First-principles data

Task: estimate the r2SCAN+rVV10 result for the reaction GeH3* → GeH2* + H* (decomposition of an adsorbed fragment; the group's H moves to a surface Si atom that is three or more bonds from its site) at the two atoms of one dimer (Si-GeH3 and Ge-H) on Si(001) 2×1 surface without co-adsorbates (2.36 nm² supercell) (remark: a bare dimer is flat rather than buckled in some state).
Answer: length of the new H-Si bond in the product 1.49 Å